DFT results

Calculations on anti-Ruddlesden–Popper Ba4As2O (I4/mmm) with PET-OMat-S+D3(BJ) (machine-learned potential) yield an elastic constant C44 of 18.07 GPa.
Calculations on zinc metasilicate (ZnSiO$_3$) (R32, #155) with rigid-ion Morse (force field) yield an elastic constant C44 of 44.20 GPa, a Poisson's ratio (Hill average) of 0.349, a longitudinal speed of sound in a polycrystal of 7.784 km/s, a transverse speed of sound in a polycrystal of 3.747 km/s and an elastic Debye temperature of 603.9 K.